Simulation summary

Compound	Symmetry	Theory	Mean atomic volume [Å^3/atom]
monoclinic Ba1 Bi2 Sn4	C2/m, no. 12	r²SCAN+rVV10	30.9
Ca2Fe3Sb(PO4)6	R3	r²SCAN+U	12.9